r²SCAN+rVV10 gives Ge2Ga2S5 (space group P-3m1) a D(E) averaged from about 0.2 eV below to about 0.2 eV above EF of 0.082 states/eV per atom.
LAK predicts that AuAg2In3 (space group Fmm2) (remark: doubtful) has a D(E) averaged from about 0.2 eV below to about 0.2 eV above EF of 0.286 states/eV per atom.
DFT-PBEsol predicts that TiVZn6 (space group P4/mmm) (+1.5% uniaxial strain along [110]) has a D(E) averaged from about 0.2 eV below to about 0.2 eV above EF of 0.660 states/eV per atom.
DFT-PBEsol predicts that ordered Sn0.5Si0.5Se2 (space group F-43m) has a D(E) averaged from about 0.2 eV below to about 0.2 eV above EF of 1.841 states/eV per atom.
LAK gives W3Nb2 (space group I4/mmm) a D(E) averaged from about 0.2 eV below to about 0.2 eV above EF of 0.523 states/eV per atom.
MS2 predicts that Ga2Se2Te (space group R3m) has a D(E) averaged from about 0.2 eV below to about 0.2 eV above EF of 0.279 states/eV per atom.
DFT-PBEsol predicts that ilmenite TiFeO3 (space group R-3) (+2% uniaxial strain along [0001]) has a D(E) averaged from about 0.2 eV below to about 0.2 eV above EF of 0.407 states/eV per atom, a spin polarisation in the vicinity of the Fermi level of -100 %, a maximum spin magnetic moment on a single atom of 3.356 μB, a total energy per atom referenced to zero strain of 2.544 meV atom⁻¹ and a σ (uniaxial, tension positive) of 3.986 GPa. Experimentally, unstrained TiFeO3 (R-3) has an ordered moment of 4 μB (for Fe, approximate, neutron diffraction).
AM05 predicts that ordered WGe0.5Si1.5 (space group Cm) (-1.2% biaxial strain in the (001) plane) has a D(E) averaged from about 0.2 eV below to about 0.2 eV above EF of 0.113 states/eV per atom.
PW91 gives PbSiGe2 (space group P-4m2) (+1% uniaxial strain along [110]) (remark: doubtful) a D(E) averaged from about 0.2 eV below to about 0.2 eV above EF of 0.080 states/eV per atom.
DFT-PBEsol predicts that W2MoC3 (space group P-6m2) (+2% uniaxial strain along [11-20]) has a D(E) averaged from about 0.2 eV below to about 0.2 eV above EF of 0.177 states/eV per atom.
DFT-PBE predicts that V2W3N5 (space group P-6m2) (+1.2% uniaxial strain along [0001]) has a D(E) averaged from about 0.2 eV below to about 0.2 eV above EF of 0.378 states/eV per atom, a total energy per atom referenced to zero strain of 2.724 meV atom⁻¹ and a σ (uniaxial, tension positive) of 7.958 GPa.
DFT-PBEsol gives Sr2ZrNbO6 (space group I4/m) (+2.4% biaxial strain in the (100) plane, other dimensions held) a D(E) averaged from about 0.2 eV below to about 0.2 eV above EF of 0.254 states/eV per atom.
DFT-PBEsol gives tetragonal BaNi2As2 (space group I4/mmm) (+1.5% uniaxial strain along [001]) a D(E) averaged from about 0.2 eV below to about 0.2 eV above EF of 0.788 states/eV per atom, a total energy per atom referenced to zero strain of 0.506 meV atom⁻¹ and a σ (uniaxial, tension positive) of 0.490 GPa.
DFT-PBE predicts that ScTiInC (space group P-6m2) has a D(E) averaged from about 0.2 eV below to about 0.2 eV above EF of 0.618 states/eV per atom.
DFT-PBEsol gives ZrAlInC (space group P-6m2) a D(E) averaged from about 0.2 eV below to about 0.2 eV above EF of 0.539 states/eV per atom.
RPBE gives AuBiTe2 (space group P3m1) a D(E) averaged from about 0.2 eV below to about 0.2 eV above EF of 0.275 states/eV per atom and a mean Fermi velocity ⟨vF⟩ of 4.418 10⁵ m/s.